{"compound": "Sn₂CaSrO₆", "space_group": "Fm3̄m", "method": "GGA-PBE", "volume [Å^3/atom]": 13.7}
{"compound": "TaHfSi₂", "space_group": "Pmmm", "method": "MACE-MPA-0 (machine-learned potential)", "bulk elastic modulus [GPa]": 144}
{"compound": "AlGa₃Zn₂O₈", "space_group": "R3̄m", "system": "+1.5% biaxial strain parallel to (0001)", "method": "HSE06@PBE", "calculated VBM–CBM gap [eV]": 4.45}
{"compound": "AlRuTi₅C₃", "space_group": "R3m", "system": "uniaxial strain ∥ [0001]: +2%", "method": "GGA-PBE", "D(E) averaged from about 0.2 eV below to about 0.2 eV above E_F [states/eV per atom]": 0.465, "E_strained − E_unstrained [meV/atom]": 4.669, "tension-positive uniaxial stress [GPa]": 5.489}
{"compound": "SnPb₃Se₄", "space_group": "P4/mmm", "system": "uniaxial strain ∥ [110]: +1.6%", "method": "GGA-PBE", "E_strained − E_unstrained [meV/atom]": 2.422, "tension-positive uniaxial stress [GPa]": 1.630}
{"compound": "Zn₂SSe", "space_group": "P4̄m2", "method": "PBEsol+U", "lowest optical phonon frequency at Γ (imaginary shown as negative) [cm⁻¹]": 78.59}
{"compound": "Al₃ScCd₂O₈", "space_group": "R3̄m", "method": "GGA-PBEsol", "volume [Å^3/atom]": 11.1}
{"compound": "SbI₃", "system": "2D form, -0.8% equibiaxial in-plane strain", "method": "GGA-PBEsol", "E_strained − E_unstrained [meV/atom]": 0.554, "avg. in-plane σ_2D (tension > 0) [N/m]": -0.147}
{"compound": "Ag₃Cl₂Br", "space_group": "Immm", "method": "PET-OMat-S (machine-learned potential)", "arithmetic mean of the Voigt and Reuss shear moduli [GPa]": 7.94, "E_Hill [GPa]": 22.36, "Poisson's ratio from the Hill-averaged bulk and shear moduli": 0.408, "longitudinal sound velocity v_l (polycrystalline) [km/s]": 2.985, "polycrystalline shear wave velocity [km/s]": 1.179, "Debye temperature Θ_D from the average sound velocity [K]": 139.9}
{"compound": "Nb₂CN", "space_group": "Pmm2", "system": "-1% biaxial strain parallel to (100)", "method": "GGA-PBE", "D(E) averaged from about 0.2 eV below to about 0.2 eV above E_F [states/eV per atom]": 0.535, "average Fermi velocity [10⁵ m/s]": 3.695, "E_strained − E_unstrained [meV/atom]": 4.700, "mean in-plane stress σ_∥ (positive = tensile) [GPa]": -6.880}
{"compound": "Ge₂S₃Se", "space_group": "P3m1", "method": "PET-OMAD-S+D3(BJ) (machine-learned potential)", "E_form [eV per atom]": -0.37}
{"compound": "willemite-II Si₃N₄", "space_group": "I4̄3d", "method": "GGA-PBEsol", "conduction-band effective mass [mₑ]": 0.61, "measured": "Si3N4 (amorphous): electron mass 0.5 m_e (film, approximate value)"}